Calculations on the (10-14) surface plane of As2Dy2Ni (space group P63/mmc, #194) (no spin) with DFT (r2SCAN) yield a surface energy per unit area of 1.21 J m⁻². Calculations on the (112) surface plane of chalcopyrite-type LiN2P with DFT (r2SCAN) yield a surface energy per unit area of 2.52 J m⁻². Calculations on the (100) surface of L12 Fe3Ni (space group Pm-3m) with DFT (r2SCAN) yield a surface energy per unit area of 2.42 J m⁻². With Boltzmann equation in r²SCAN, with Fe's mass set to 101.1, we obtain for FeO4Sr (space group I41/a, #88) (temperature: 300, mass of: Fe, mass: 101.1) (remark: without scattering by spins) a r2SCAN lattice thermal conductivity κ_lat in the b direction at 300 K from the Boltzmann transport equation with one element's mass altered of 2.17 W/(m·K) and a lattice thermal conductivity along the c axis at 300 K (BTE, r2SCAN, one element's mass modified) of 1.32 W/(m·K). With Boltzmann equation in r²SCAN+rVV10, with Ga's mass set to 114.8, we obtain for GaAlSb2 (space group R3m) (temperature: 300, mass of: Ga, mass: 114.8) a wave-like tunneling fraction of the lattice thermal conductivity at 300 K from the Boltzmann transport equation in r2SCAN with the mass of one element altered of 0.21 %, a 4-phonon to total scattering rate ratio τ_4ph⁻¹/τ_tot⁻¹ for heat-carrying modes with one element's mass rescaled (phonon BTE, r2SCAN, 300 K) of 13.1 %, a phonon MFP at 50% κ_L accumulation at 300 K from the r2SCAN BTE with the atomic mass of one element modified of 193.3 nm, a κ_L along a at 300 K (BTE, r2SCAN, one element's mass modified) of 26.31 W/(m·K), a r2SCAN lattice thermal conductivity κ_lat in the b direction at 300 K from the Boltzmann transport equation with one element's mass altered of 26.31 W/(m·K) and a lattice thermal conductivity along the c axis at 300 K (BTE, r2SCAN, one element's mass modified) of 20.76 W/(m·K). With DFT (r2SCAN), we obtain for the (301) surface plane of Ni5Pt4 (space group I4/mmm, #139) a surface energy per unit area of 1.77 J m⁻². With DFT (r2SCAN), we obtain for the (111) surface plane of MnNi2Si (space group Fm-3m, #225) a surface energy per unit area of 1.84 J m⁻². Calculations on CsS4Sb2 (space group P-1, #2) with HSE06, on the structure from r²SCAN+rVV10, of the electrons alone, at long wavelengths yield a Δn (HSE06) of 0.488 and a HSE06 refractive index of 2.576. Calculations on HfMgN2 (space group R-3m, #166) with hybrid DFT (HSE06) yield a calculated bandgap of 2.18 eV. With DFT (r2SCAN), we obtain for the (10-13) surface plane of BaO6TeZr (space group P-31c, #163) (remark: may be polar) a surface energy per unit area of 0.97 J m⁻². With r²SCAN with the gap of HSE06, with independent particles, we obtain for As3GeInZn (space group I-42d, #122) a film k at 365 nm of 1.36 and an index of refraction of the film at 365 nm of 3.65. Calculations on ordered MgTe0.5Se0.5 (space group R3m, #160) with r²SCAN+rVV10 yield a cell volume per atom of 29.6 Å3/atom. Calculations on Ag2AlGaO4 (space group P-3m1, #164) with DFT (r2SCAN) yield a bulk elastic modulus of 167 GPa. Calculations on SrCa3O4 (space group Pm-3m) with PBEsol, with HSE06's band energies yield a percentage of n-type resistivity due to acoustic-phonon scattering, rounded to the nearest 5% of 0.00 %, an electron momentum relaxation time of 17 fs, a μ_e (best axis, full e–ph matrix elements) of 51 cm²/Vs, a thermopower magnitude at an electron density of 10¹⁸ cm⁻³ from the same model of 470 μV K⁻¹, an electron density-of-states effective mass (HSE06) of 1.26 m0 and an n-type weighted mobility μ_n(m_d*/m_0)^(3/2) of 73 cm²/Vs. Calculations on Ag2HgSSe3Si (space group Pmn21, #31) with DD-r²SCANH with spin-orbit coupling yield a calculated bandgap of 1.37 eV. Calculations on Ag4Ba4Si2Te9 (space group Pbam, #55) with r²SCAN+rVV10 with independent particles and HSE06's gap, at long wavelengths yield an independent-particle birefringence Δn in the long-wavelength limit of 0.090 and a n(0) (IPA) of 2.94. Calculations on O5Te2 (space group P21, #4) with phonons at Γ and the response to a field (r²SCAN) yield a static dielectric constant ε_s (AMSET input) of 14.0 and an effective polar optical phonon energy of 59 meV. With strained cells' levels (r²SCAN, without spin-orbit coupling), we obtain for Cu2GeMgTe4 (space group I-42m, #121) an electron deformation potential of 3.5 eV. With DFT (r2SCAN), we obtain for Fe6MnSi (space group Cmmm, #65) a cell volume per atom of 11.6 Å3/atom. With hybrid DFT (HSE06), we obtain for GaAl2N3 (space group Cmc21) (temperature: 300) a c-axis lattice thermal conductivity at 300 K from the Boltzmann transport equation with HSE06 of 119.36 W/(m·K). Calculations on BaI2O6 (space group C2/c, #15) with hybrid DFT (HSE06) yield a largest principal value of the lattice thermal conductivity tensor at 300 K (HSE06, phonon BTE) of 1.38 W/(m·K). Calculations on GaO3Si (space group P21, #4) with hybrid DFT (HSE06) yield a calculated bandgap of 1.37 eV. With DFT (r2SCAN), we obtain for Nd2PbSe8Si2 (space group C2/c, #15) an electronic contribution to the dielectric constant of 7.28. Calculations on Ge2SSc3 (space group Immm, #71) with isotropic Eliashberg theory in r²SCAN yield an isotropic Eliashberg T_c of 0.0 K.